Calculated properties

crystal; space group; case; method; remark; result
Be2HgZnSe4; Cm; -; r2SCAN+D3(BJ); -; formation energy from the elements -0.64 eV per atom
TaW2Mo; F-43m; Mo_W (q = 0) (next to 4 Mo and 4 W), 32 atoms/cell; TM; -; DOS within ~0.4 eV of EF 0.456 states/eV per atom
ScPdAuAg; I-4m2; H_i (q = 0), 32 atoms/cell; HISS; -; DOS within ~0.4 eV of EF 0.282 states/eV per atom
TiMoSi; Pnma; Re substituting for Mo, 1 in 8; r2SCAN+D3(BJ)-ATM+SOC; -; DOS within ~0.4 eV of EF 0.517 states/eV per atom
MgLa2YO; P4/mmm; N_O, 1/6 substitution; PBEsol; -; DOS within ~0.4 eV of EF 0.825 states/eV per atom
Cd3Zn2Se2Te3; Imm2; (100) surface, 8.7 Å film; HISS; -; E_vac − E_VBM 6.02 eV
CaPd3Au2; P6/mmm; Cd_Ca, 1/6 substitution; r2SCAN; doubtful; ΔE_sub 2.59 eV
Zr6Ti12O; R-3m; V_Zr (q = 0), 38 atoms/cell; r2SCAN+SOC; -; DOS within ~0.4 eV of EF 1.098 states/eV per atom
W3Ni2N; P4132; V_W (q = 0), 24 atoms/cell; PBEsol+DMFT; -; "highest long-lived on-site d-electron moment in the paramagnetic (PM) phase 0.099 Bohr magnetons; maximum short-time (τ = 0) d-shell moment 1.065 Bohr magnetons"
TiCu2Al; Fm-3m; -; PBEsol+SOC; -; DOS within ~0.4 eV of EF 0.451 states/eV per atom
Cd4ZnO5; R3m; Cu_Zn, 1/4 substitution; r2SCAN; -; ΔE_sub 2.39 eV
Pt3Sb2; Ibam; -; PET-MAD-S 1.6 (machine-learned potential); -; atomic volume 19.4 Å3/atom
MoGeSi; P4/nmm; (100) surface, 5.1 Å film; r2SCAN; -; "mean distance to the closest neighbouring atom 2.511 Å; z_max − z_min of the slab's atomic positions 3.496 Å; minimum distance between any two atoms 2.444 Å"
Sn3Ge5C2; Imm2; -; r2SCAN; -; formation energy from the elements 0.56 eV per atom
IrPt4Ni7; P-3m1; Co_Ni (site 1 of 4), 3.57% Co substitution; PBEsol; -; "a-axis lattice constant 2.647 Å; unit-cell parameter c 24.82 Å; doped-site bond distance d_avg, averaged over the 12 nearest neighbours 2.628 Å; per-atom volume change ΔV/V0 0.028 %"
MoPt7; I4/mmm; V_Pt (q = 0) (next to 12 Pt), Pt-rich environment, 40 atoms per supercell; PET-MAD-S 1.6 (machine-learned potential); -; ΔEf 1.34 eV
SrVCoP2; I-4m2; -; PBEsol; -; "elastic modulus C13 64.59 GPa; elastic modulus C33 92.69 GPa; elastic modulus C44 46.51 GPa; largest local spin magnetic moment μ_spin 0.368 Bohr magnetons; Poisson's ratio (Hill) 0.324; isotropic aggregate VP 5.056 km/s"
RhPtCu4; P4/mmm; -; PBEsol; -; formation energy from the elements -0.01 eV per atom
BaYCu2Ge2; P-3m1; Cu_Ge (q = 0), 24 atoms/cell; r2SCAN; -; "average displacement of first-nearest-neighbor atoms away from the defect site 0.040 Å; largest host-atom relaxation distance 0.219 Å"
Tl2HgSnTe4; I-42m; (100) surface, 8.4 Å film; HISS+SOC; -; computed direct band gap 1.390 eV
HfZrAg2(110) slab; P4mm; slab thickness = 4.8 Å; HSE06; -; WF 3.99 eV
BaPtGa3; C2/c; Cd substituting for Ga (5-fold site), 1 in 18; r2SCAN+SOC; -; DOS within ~0.4 eV of EF 0.441 states/eV per atom
Ni6AgS8; R-3; Br_S (next to 1 Ag and 3 Ni), 1/16 substitution; PBEsol; -; ΔE_sub 0.29 eV
SnAs; I4mm; As_Sn (q = 0), 32 atoms/cell; optB86b-vdW; -; DOS within ~0.4 eV of EF 0.318 states/eV per atom
WMoSSe2Te; P3m1; Sb_Se (site 2 of 4), 1/12 substitution; HSE06+D3(BJ); doubtful: the moment doesn't fit the electron count, so bands are partly filled on this k-mesh; "computed HOMO-LUMO energy gap ΔEHL 0.000 eV; total magnetic moment per cell 0.504 Bohr magnetons; largest local spin magnetic moment μ_spin 0.374 Bohr magnetons"
CuSiO3; Pmma; Mo substituting for Cu, 1 in 6; r2SCAN+rVV10; "not the ground state; doubtful: the result may have an error that comes from the set-up or the analysis"; largest local spin magnetic moment μ_spin 1.748 Bohr magnetons
AlIn4P2Sb3; Cm; -; SCAN+rVV10; doubtful: it includes the strain energy of another functional's geometry; formation energy from the elements -0.20 eV per atom
TiIrZn2; F-43m; -; PET-MAD-S 1.6 (machine-learned potential); -; atomic volume 14.4 Å3/atom
NaPrO2; I41/amd; (001) surface, 5.4 Å film; PBEsol; -; computed band gap 0.00 eV
Co2Ni3As2; -; (010) slab, roughly 11 angstroms thick, using the ordered phase's crystallographic axes, outermost cobalt atoms replaced by iron; PBEsol; -; "DOS within ~0.2 eV of EF 0.820 states/eV per atom; spin polarization near EF -12.92 %; largest local spin magnetic moment μ_spin 2.471 Bohr magnetons"
Sc4PS4; I4/m; -; PBEsol; -; incompressibility 81 GPa
D022 NbPd3; I4/mmm; Li_Pd (site 2 of 2), 1/27 substitution; PBEsol; -; ΔE_sub 0.79 eV